DFT results

Calculations on O_C-Si_C in 4H-carborundum (4H polytype, 0 charge state, C1 symmetry) with PBEsol at r2SCAN's lattice yield an average O–Si bond length over 2 bonds to the defect O of 1.682 Å.